First-principles data

Within r²SCAN + SOC, LaNiGa in P21/c (r2SCAN structure, axes a < b < c) is found to have a ratio λ/⟨σ⟩ of mean free path to direction-averaged conductivity (constant λ) of 31.6 ×10⁻¹⁶ Ω m².
rutile-type tantalum(IV) oxide (after r2SCAN structural relaxation) was studied in PBEsol (remark: the lattice has imaginary phonons at 295 K in one or more functionals), where its ρλ along the a axis at constant λ equals 20.0 ×10⁻¹⁶ Ω m², its ρ₀λ product along c (constant mean free path approximation) equals 6.15 ×10⁻¹⁶ Ω m² and its ratio λ/⟨σ⟩ of mean free path to direction-averaged conductivity (constant λ) equals 11.4 ×10⁻¹⁶ Ω m².
Within LAK, TiCu3 in Pmmn (r2SCAN structure, axes a < c < b) is found to have a ρλ along the a axis at constant λ of 15.6 ×10⁻¹⁶ Ω m², a ρλ along the b axis at constant λ of 8.09 ×10⁻¹⁶ Ω m², a ρ₀λ product along c (constant mean free path approximation) of 17.6 ×10⁻¹⁶ Ω m² and a ratio λ/⟨σ⟩ of mean free path to direction-averaged conductivity (constant λ) of 12.3 ×10⁻¹⁶ Ω m².
Within HSE06, hexagonal OsHfGe in P-62m (after r2SCAN structural relaxation) is found to have a ρλ along the a axis at constant λ of 44.2 ×10⁻¹⁶ Ω m², a ρ₀λ product along c (constant mean free path approximation) of 7.36 ×10⁻¹⁶ Ω m² and a ratio λ/⟨σ⟩ of mean free path to direction-averaged conductivity (constant λ) of 16.6 ×10⁻¹⁶ Ω m².
Within HSE06, W2N in I41/amd (remark: not checked against measurements; the lattice has imaginary phonons at 295 K in one or more functionals) is found to have a ρλ along the a axis at constant λ of 8.30 ×10⁻¹⁶ Ω m², a ρ₀λ product along c (constant mean free path approximation) of 10.7 ×10⁻¹⁶ Ω m² and a ρλ averaged over directions at constant λ of 8.97 ×10⁻¹⁶ Ω m².
Within LAK, MAX-phase V2GeC (after r2SCAN structural relaxation) is found to have a ρλ along the a axis at constant λ of 12.6 ×10⁻¹⁶ Ω m², a ρ₀λ product along c (constant mean free path approximation) of 11.2 ×10⁻¹⁶ Ω m² and a ratio λ/⟨σ⟩ of mean free path to direction-averaged conductivity (constant λ) of 12.1 ×10⁻¹⁶ Ω m².
Within LAK, orthorhombic AlAuCa in Pnma (r²SCAN meta-GGA geometry, axes labelled c, a, b from longest to shortest) is found to have a ρλ along the a axis at constant λ of 26.6 ×10⁻¹⁶ Ω m², a ρλ along the b axis at constant λ of 16.8 ×10⁻¹⁶ Ω m², a ρ₀λ product along c (constant mean free path approximation) of 19.7 ×10⁻¹⁶ Ω m² and a ratio λ/⟨σ⟩ of mean free path to direction-averaged conductivity (constant λ) of 20.3 ×10⁻¹⁶ Ω m².
rhombohedral Al4Zr3C6 in R-3m (after r2SCAN structural relaxation) was studied in r²SCAN + SOC, where its ρλ along the a axis at constant λ equals 26.6 ×10⁻¹⁶ Ω m², its ρ₀λ product along c (constant mean free path approximation) equals 242 ×10⁻¹⁶ Ω m² and its ratio λ/⟨σ⟩ of mean free path to direction-averaged conductivity (constant λ) equals 37.8 ×10⁻¹⁶ Ω m².
hexagonal CuSr in P63/mmc (after r2SCAN structural relaxation) was studied in HSE06 (remark: without dispersion, so weakly bound layers or chains may lie too far apart), where its ρλ along the a axis at constant λ equals 20.1 ×10⁻¹⁶ Ω m², its ρ₀λ product along c (constant mean free path approximation) equals 19.2 ×10⁻¹⁶ Ω m² and its ratio λ/⟨σ⟩ of mean free path to direction-averaged conductivity (constant λ) equals 19.8 ×10⁻¹⁶ Ω m².
Within r2SCAN, rhombohedral silver indium diselenide in R-3m (after r2SCAN structural relaxation) (remark: it has a gap, or nearly one, in some functional, so may be no metal; the lattice has imaginary phonons at 295 K in one or more functionals) is found to have a ρλ along the a axis at constant λ of 130 ×10⁻¹⁶ Ω m², a ρ₀λ product along c (constant mean free path approximation) of 88.6 ×10⁻¹⁶ Ω m² and a ratio λ/⟨σ⟩ of mean free path to direction-averaged conductivity (constant λ) of 113 ×10⁻¹⁶ Ω m².
rhombohedral Ni3Hf in R-3m (after r2SCAN structural relaxation) was studied in HSE06, where its ρλ along the a axis at constant λ equals 49.0 ×10⁻¹⁶ Ω m², its ρ₀λ product along c (constant mean free path approximation) equals 21.4 ×10⁻¹⁶ Ω m² and its ratio λ/⟨σ⟩ of mean free path to direction-averaged conductivity (constant λ) equals 34.3 ×10⁻¹⁶ Ω m².
hexagonal TlPdY in P-62m (after r2SCAN structural relaxation) was studied in HSE06, where its ρλ along the a axis at constant λ equals 35.1 ×10⁻¹⁶ Ω m², its ρ₀λ product along c (constant mean free path approximation) equals 10.6 ×10⁻¹⁶ Ω m² and its ratio λ/⟨σ⟩ of mean free path to direction-averaged conductivity (constant λ) equals 19.8 ×10⁻¹⁶ Ω m².
Within r2SCAN, NaCl-type scandium monoantimonide (after r2SCAN structural relaxation) (remark: without dispersion, so weakly bound layers or chains may lie too far apart) is found to have a ρ₀λ figure of merit in the constant-mean-free-path approximation of 49.7 ×10⁻¹⁶ Ω m².
Within LAK, ScPtIn in P-62m (r2SCAN structure) is found to have a ρλ along the a axis at constant λ of 21.0 ×10⁻¹⁶ Ω m², a ρ₀λ product along c (constant mean free path approximation) of 9.49 ×10⁻¹⁶ Ω m² and a ratio λ/⟨σ⟩ of mean free path to direction-averaged conductivity (constant λ) of 15.0 ×10⁻¹⁶ Ω m².
Y3AlC3 in Pmma (r2SCAN structure, axes b < a < c) was studied in PBEsol (remark: without dispersion, so weakly bound layers or chains may lie too far apart), where its ρλ along the a axis at constant λ equals 21.7 ×10⁻¹⁶ Ω m², its ρλ along the b axis at constant λ equals 18.4 ×10⁻¹⁶ Ω m², its ρ₀λ product along c (constant mean free path approximation) equals 50.7 ×10⁻¹⁶ Ω m² and its ratio λ/⟨σ⟩ of mean free path to direction-averaged conductivity (constant λ) equals 25.0 ×10⁻¹⁶ Ω m².
orthorhombic In4PtSr in Cmcm (r2SCAN-optimized geometry with lattice parameters a < c < b) was studied in r2SCAN, where its ρλ along the a axis at constant λ equals 13.9 ×10⁻¹⁶ Ω m², its ρλ along the b axis at constant λ equals 24.9 ×10⁻¹⁶ Ω m², its ρ₀λ product along c (constant mean free path approximation) equals 18.6 ×10⁻¹⁶ Ω m² and its ratio λ/⟨σ⟩ of mean free path to direction-averaged conductivity (constant λ) equals 18.1 ×10⁻¹⁶ Ω m².
Within r²SCAN + SOC, orthorhombic AlPtY in Pnma (r²SCAN meta-GGA geometry, axes labelled c, a, b from longest to shortest) is found to have a ρλ along the a axis at constant λ of 18.3 ×10⁻¹⁶ Ω m², a ρλ along the b axis at constant λ of 17.4 ×10⁻¹⁶ Ω m², a ρ₀λ product along c (constant mean free path approximation) of 36.7 ×10⁻¹⁶ Ω m² and a ratio λ/⟨σ⟩ of mean free path to direction-averaged conductivity (constant λ) of 21.5 ×10⁻¹⁶ Ω m².
Within r²SCAN + SOC, Li2MgIn in Fm-3m (r2SCAN structure) is found to have a ρ₀λ figure of merit in the constant-mean-free-path approximation of 11.8 ×10⁻¹⁶ Ω m².
Within r²SCAN + SOC, orthorhombic In4NiCa in Cmcm (r2SCAN-optimized geometry with lattice parameters a < c < b) is found to have a ρλ along the a axis at constant λ of 12.4 ×10⁻¹⁶ Ω m², a ρλ along the b axis at constant λ of 22.1 ×10⁻¹⁶ Ω m², a ρ₀λ product along c (constant mean free path approximation) of 17.4 ×10⁻¹⁶ Ω m² and a ratio λ/⟨σ⟩ of mean free path to direction-averaged conductivity (constant λ) of 16.3 ×10⁻¹⁶ Ω m².
cubic SnNi2Mg in Fm-3m (after r2SCAN structural relaxation) was studied in r²SCAN + SOC, where its ρ₀λ figure of merit in the constant-mean-free-path approximation equals 8.24 ×10⁻¹⁶ Ω m².
orthorhombic Ni4Sc3Ge4 in Immm (r²SCAN geometry, a < b < c setting) was studied in LAK, where its ρλ along the a axis at constant λ equals 17.6 ×10⁻¹⁶ Ω m², its ρλ along the b axis at constant λ equals 36.7 ×10⁻¹⁶ Ω m², its ρ₀λ product along c (constant mean free path approximation) equals 26.2 ×10⁻¹⁶ Ω m² and its ratio λ/⟨σ⟩ of mean free path to direction-averaged conductivity (constant λ) equals 24.5 ×10⁻¹⁶ Ω m².
Within r2SCAN, orthorhombic Pd2Mg in Pnma (r²SCAN meta-GGA geometry, axes labelled c, a, b from longest to shortest) is found to have a ρλ along the a axis at constant λ of 14.5 ×10⁻¹⁶ Ω m², a ρλ along the b axis at constant λ of 29.7 ×10⁻¹⁶ Ω m², a ρ₀λ product along c (constant mean free path approximation) of 16.1 ×10⁻¹⁶ Ω m² and a ratio λ/⟨σ⟩ of mean free path to direction-averaged conductivity (constant λ) of 18.2 ×10⁻¹⁶ Ω m².
Within HSE06, cubic InAg2La in Fm-3m (after r2SCAN structural relaxation) (remark: the lattice has imaginary phonons at 295 K in one or more functionals) is found to have a ρ₀λ figure of merit in the constant-mean-free-path approximation of 20.1 ×10⁻¹⁶ Ω m².
Within LAK, hexagonal Ru2B3 in P63/mmc (after r2SCAN structural relaxation) is found to have a ρλ along the a axis at constant λ of 13.2 ×10⁻¹⁶ Ω m², a ρ₀λ product along c (constant mean free path approximation) of 19.3 ×10⁻¹⁶ Ω m² and a ratio λ/⟨σ⟩ of mean free path to direction-averaged conductivity (constant λ) of 14.8 ×10⁻¹⁶ Ω m².